| crystal | symmetry | case | functional | remark | result |
|---|---|---|---|---|---|
| CsK₂OsO₄ | I4̄m2 | - | GGA-PBEsol | - | electronic density of states near the Fermi level (within about 0.4 eV) 0.441 states/eV per atom; spin polarization P close to the Fermi level 64.41 %; max. atomic spin moment ms 0.423 Bohr magnetons |
| D019 Fe3Ga | P63/mmc | Ag substituting for Fe, 16.7% Ag | GGA-PBEsol | - | electronic density of states near the Fermi level (within about 0.4 eV) 0.670 states/eV per atom; spin polarization P close to the Fermi level -34.51 %; total magnetization of the cell 10.97 Bohr magnetons; max. atomic spin moment ms 2.300 Bohr magnetons |
| Mg₈YZn₄ | I4/mmm | substitutional Cd impurity at the Mg site (CdMg) (14-fold site), 1-in-32 replacement | DFT-LDA | - | electronic density of states near the Fermi level (within about 0.4 eV) 0.327 states/eV per atom |
| Ti₃B₄ | C2/m | substitutional Cd impurity at the Ti site (CdTi) (7-fold site), 1-in-15 replacement | r²SCAN | - | electronic density of states near the Fermi level (within about 0.4 eV) 0.346 states/eV per atom |
| SrRhAl4Si2 | P4/mmm | Ag substituting for Rh, 12.5% Ag | GGA-PBEsol | - | electronic density of states near the Fermi level (within about 0.4 eV) 0.259 states/eV per atom |
| La₆Sc₃Pd₂Ir₁₀Sb₉ | C2 | middle pair | optB88-vdW | - | electronic density of states near the Fermi level (within about 0.4 eV) 0.670 states/eV per atom |
| Mg₂Sc₂Pd₅Pt₇ | I4̄2m | - | optB86b-vdW | - | electronic density of states near the Fermi level (within about 0.4 eV) 0.802 states/eV per atom |
| Cu₃AsSe₄ | Pmn2₁ | neutral interstitial Se (Seᵢ), calculated in a cell of 32 atoms | r²SCAN+D3(BJ)-ATM | - | electronic density of states near the Fermi level (within about 0.4 eV) 0.386 states/eV per atom |
| WAl3 | Pmm2 | neutral Al vacancy (site 2 of 3), 32-atom cell | r²SCAN+SOC | - | electronic density of states near the Fermi level (within about 0.4 eV) 0.344 states/eV per atom |
| RhPt₃Zn₄ | P4/mmm | substitutional Ga impurity at the Zn site (GaZn), 1-in-16 replacement | optB88-vdW | doubtful: the cells may differ in a second way, such as a distortion that only some of them made, so their differences needn't come from the stated change | electronic density of states near the Fermi level (within about 0.4 eV) 0.268 states/eV per atom |
| Mg₆AuBi₂ | P6̄2m | neutral Bi-on-Mg antisite defect (BiMg) (10-fold site), calculated in a cell of 27 atoms | r²SCAN | - | electronic density of states near the Fermi level (within about 0.4 eV) 0.237 states/eV per atom |
| Mg₈AuAl₂ | Immm | - | BEEF-vdW | - | electronic density of states near the Fermi level (within about 0.4 eV) 0.351 states/eV per atom |
| LiBa5Nb4O15 | R-3m | - | DFT-LDA | - | electronic density of states near the Fermi level (within about 0.4 eV) 0.148 states/eV per atom |
| MnAl₁₂ | Im3̄ | substitutional Ta impurity at the Mn site (TaMn), 1-in-4 replacement | GGA-PBEsol | - | electronic density of states near the Fermi level (within about 0.4 eV) 0.341 states/eV per atom |
| Ti₂TaNbAl₁₀Hg₂ | Pmm2 | dopants on mutually distant sites | BLYP | - | electronic density of states near the Fermi level (within about 0.4 eV) 0.513 states/eV per atom |
| Hg₂PoTe | P4/mmm | substitutional As impurity at the Po site (AsPo), 1-in-8 replacement | GGA-PBEsol | - | electronic density of states near the Fermi level (within about 0.4 eV) 0.547 states/eV per atom |
| Pt₅Cu₆ | P1 | neutral Pt vacancy (VPt) (site 2 of 5), calculated in a cell of 33 atoms | GGA-PBEsol | - | electronic density of states near the Fermi level (within about 0.4 eV) 0.714 states/eV per atom |
| La5GaAl2 | I4/mcm | neutral Ga vacancy, 32-atom cell | r²SCAN+SOC | - | electronic density of states near the Fermi level (within about 0.4 eV) 0.950 states/eV per atom |
| Ba₂Ir₂BGe₂ | C2/m | - | r²SCAN-L | - | electronic density of states near the Fermi level (within about 0.4 eV) 0.372 states/eV per atom |
| AgIn₂ | Fm3̄m | - | HISS | doubtful | electronic density of states near the Fermi level (within about 0.4 eV) 0.306 states/eV per atom |
| titanium(II) sulfide | P6₃/mmc | substitutional Se impurity at the S site (SeS), Se doping level: 6.25% | r²SCAN | - | electronic density of states near the Fermi level (within about 0.4 eV) 0.619 states/eV per atom |
| Hf4BC3 | Pm-3m | neutral Hf interstitial, 32-atom cell | GGA-PBEsol | - | electronic density of states near the Fermi level (within about 0.4 eV) 0.185 states/eV per atom |
| rutile vanadium dioxide | - | substitutional F impurity at the O site (F_O), 1-in-16 replacement | r²SCAN | - | electronic density of states near the Fermi level (within about 0.4 eV) 0.362 states/eV per atom; spin polarization P close to the Fermi level 99.53 %; total magnetization of the cell 9 Bohr magnetons; max. atomic spin moment ms 1.149 Bohr magnetons |
| Ba₂SrPd₉ | C2/m | - | r²SCAN+SOC | doubtful: the average over energy may be far from the value at the Fermi level itself, and can even change the other way | electronic density of states near the Fermi level (within about 0.4 eV) 0.647 states/eV per atom |